Simulation summary

Compound, Symmetry, System, Theory, Remark, Result
BiSbTe3, P2/m, "As on Bi's site, an ordered alloy, with the pure elements as reservoirs", rev-vdW-DF2 with HSE06 band edges, an unsure finite-size correction; not checked against measurements, E_form (E_F at midgap) 0.56 eV; favoured charge state with the Fermi energy at the middle of the band gap 0.00 e
cubic ordered In0.25Al0.75P, #215, "tantalum at an interstitial site, an ordered alloy, with the pure elements as reservoirs", rev-vdW-DF2 with HSE06 band edges, a lower state may be missing; not checked against measurements, E_form (E_F at midgap) 3.76 eV; favoured charge state with the Fermi energy at the middle of the band gap 1 e
rutile F2Mg, -, "silver at an interstitial site, with the pure elements as reservoirs", rev-vdW-DF2 with HSE06 band edges, a lower state may be missing; the guest may have taken a host atom's site; not checked against measurements, E_form (E_F at midgap) 4.38 eV; favoured charge state with the Fermi energy at the middle of the band gap 1 e
cubic ordered AlSb0.125As0.875, #216, "substitutional hafnium on the aluminum site, an ordered alloy, on the 16e site with 4 As neighbours at a mean 2.48 Å, with the pure elements as reservoirs", r2SCAN with HSE06 band edges, not checked against measurements, E_form (E_F at midgap) 0.66 eV; favoured charge state with the Fermi energy at the middle of the band gap 1 e
cubic ordered Mg0.75Cd0.25Te, #215, "substitutional germanium on the cadmium site, an ordered alloy, with the pure elements as reservoirs", HSE06, not checked against measurements, E_form (E_F at midgap) 1.85 eV; favoured charge state with the Fermi energy at the middle of the band gap 0.00 e; defect formation energy of the +2 charge state for E_F at the valence band edge 0.15 eV; defect formation energy of the +1 charge state for E_F at the valence band edge 0.81 eV; defect formation energy of the 0 charge state for E_F at the valence band edge 1.85 eV
triclinic ordered GeSe0.25S0.75, #2, "substitutional bromine on the sulfur site, an ordered alloy, on the 2i site with 3 Ge neighbours at a mean 2.44 Å, with the pure elements as reservoirs", HSE06, not checked against measurements, E_form (E_F at midgap) 0.51 eV; favoured charge state with the Fermi energy at the middle of the band gap 1 e; defect formation energy of the +1 charge state for E_F at the valence band edge -0.30 eV; defect formation energy of the -1 charge state for E_F at the valence band edge 2.58 eV
luzonite Ga0.75Al0.25As, #215, "silver at an interstitial site, an ordered alloy, with the pure elements as reservoirs", rev-vdW-DF2 with HSE06 band edges, a lower state may be missing; not checked against measurements, E_form (E_F at midgap) 2.07 eV; favoured charge state with the Fermi energy at the middle of the band gap 1 e
orthorhombic CN4Si2, #41, "substitutional chromium on the carbon site, with the pure elements as reservoirs", rev-vdW-DF2 with HSE06 band edges, not converged with the cell's size; not checked against measurements, E_form (E_F at midgap) 2.27 eV; favoured charge state with the Fermi energy at the middle of the band gap 0.00 e
MgZnO2, Pmc21, "Pt on Zn's site, an ordered alloy, with the pure elements as reservoirs", rev-vdW-DF2 with HSE06 band edges, not checked against measurements, E_form (E_F at midgap) 4.75 eV; favoured charge state with the Fermi energy at the middle of the band gap 1 e
alpha-CaF2, -, "chromium at an interstitial site, with the pure elements as reservoirs", HSE06, a lower state may be missing; a hybrid suits this metal reservoir poorly; not checked against measurements, E_form (E_F at midgap) 1.50 eV; favoured charge state with the Fermi energy at the middle of the band gap 2 e; defect formation energy of the +3 charge state for E_F at the valence band edge -11.20 eV; defect formation energy of the +2 charge state for E_F at the valence band edge -7.94 eV; defect formation energy of the +1 charge state for E_F at the valence band edge -2.01 eV; defect formation energy of the -1 charge state for E_F at the valence band edge 14.72 eV
cubic ordered ZnSe0.25S0.75, #215, "substitutional antimony on the zinc site, an ordered alloy, in the growth that favours it most, with chemical potentials relative to the elements of 0 eV for Sb and -1.23 eV for Zn", r2SCAN with HSE06 band edges, not checked against measurements, E_form (E_F at midgap) 1.86 eV
cubic ordered AlSb0.75As0.25, #215, "substitutional barium on the aluminum site, an ordered alloy, with the pure elements as reservoirs", HSE06, not checked against measurements, E_form (E_F at midgap) 0.99 eV; favoured charge state with the Fermi energy at the middle of the band gap -1 e; defect formation energy of the 0 charge state for E_F at the valence band edge 1.17 eV; defect formation energy of the -1 charge state for E_F at the valence band edge 1.70 eV